According to r²SCAN+rVV10, monoclinic LiTlSnS2 in C2/m, #12 has a m*e (∥ layers) of 0.48 m_0, an electron density-of-states effective mass of 1.7 m_0, a CB effective density of states at 300 K of 5.5e+19 cm^-3, an energy difference between the first and second conduction bands of 0.06 eV, an effective mass of holes of 0.34 m_0 and an in-plane mh* of 0.32 m_0. According to DFT (r2SCAN), cubic Sr2Pt2O7 in Fd-3m, #227 has a volume of 13.1 A^3/atom. At the DFT (r2SCAN) level, rhombohedral ordered LiCd0.5Zn0.5P in R3m, #160 shows a conduction-band effective mass of 0.16 m_0. At the DFT (r2SCAN) level, monoclinic AgPaSiO5 in C2/c, #15 shows a closest Si–O contact distance of 1.63 Å, a closest Pa–O contact distance of 2.15 Å and a closest Ag–O contact distance of 2.21 Å. At the DFT (r2SCAN) level, orthorhombic LaRh2O5 in Pnma, #62 shows a net magnetic moment μ of 0.12 μ_B/atom. At the DFT (r2SCAN) level, orthorhombic BaMgO2 in Cmcm, #63 shows an electron density-of-states effective mass of 0.65 m_0, a CB effective density of states at 300 K of 1.3e+19 cm^-3, an energy difference between the first and second conduction bands of 1.36 eV, an effective mass of holes of 2.0 m_0, a valence-band density-of-states effective mass of 3.8 m_0 and an effective valence band density of states (300 K) of 1.9e+20 cm^-3. At the DFT (r2SCAN) level, tetragonal Fe2CuGa in P4/mmm, #123 shows a hyperbolic bandwidth of 0.00 eV and a mean imaginary dielectric constant ε₂ due to interband transitions at wavelengths of 800 to 2500 nm of 28. According to r²SCAN+rVV10, trigonal Mg2Ga2Se4S in P-3m1, #164 has a calculated smallest direct gap of 1.15 eV. At the DFT (r2SCAN) level, monoclinic PdRhTiSe4 in Cm, #8 shows a mean imaginary dielectric constant ε₂ due to interband transitions at wavelengths of 800 to 2500 nm of 27. According to DFT (r2SCAN), Rh5AgZn6 in Immm has a 400–700 nm absorption cross section per volume of a sphere in water in the small-particle limit of 19 μm²/μm³ and a 700–1350 nm absorption cross section per volume of a sphere in water in the small-particle limit of 6.9 μm²/μm³. At the r²SCAN+rVV10 level, Cr(C3H6O)2(SCN)2 in P-1 shows a N 2p PDOS per atom integrated over occupied states of 3.8, a VBM-referenced center of mass of the occupied N 2p partial DOS of -5.56 eV, a H 1s PDOS per atom integrated over occupied states of 0.6, a VBM-referenced center of mass of the occupied H 1s partial DOS of -7.04 eV, a Cr 3d PDOS per atom integrated over occupied states of 4.4 and a VBM-referenced center of mass of the occupied Cr 3d partial DOS of -2.05 eV. At the DFT (r2SCAN) level, rhombohedral ordered AgGa0.5Al0.5 in R3m, #160 shows a real permittivity ε′ at 633 nm of -20 and an imaginary permittivity ε″ at 633 nm of 24.